hybrid DFT (HSE06) gives the francium rubidium silver telluride FrRbAg$_{2}$Te$_{2}$ (space group P$\bar{3}$m1) a calculated minimum direct band gap of 1.201 eV.